{"formula": "Hg3Te2Cl2", "sg": "I213", "case": "gap: HSE06", "xc": "the Bethe-Salpeter equation (on r²SCAN's bands)", "E_b^BSE (lowest singlet exciton) [eV]": 0.162, "energy of the first non-dark singlet exciton relative to the lowest singlet [meV]": 29}
{"formula": "CaHgO2", "sg": "R-3m", "case": "gap: HSE06", "xc": "the Bethe-Salpeter equation (on r²SCAN's bands)", "E_b^BSE (lowest singlet exciton) [eV]": 1.057, "energy of the first bright exciton relative to the lowest singlet exciton [meV]": 587, "energy of the first non-dark singlet exciton relative to the lowest singlet [meV]": 275, "total oscillator strength density of the lowest-lying bright exciton [per nm³]": 1.98, "f_osc (first bright exciton, optimal polarization) [per nm³]": 3.0, "singlet–triplet exchange splitting of the lowest exciton [meV]": 438.6}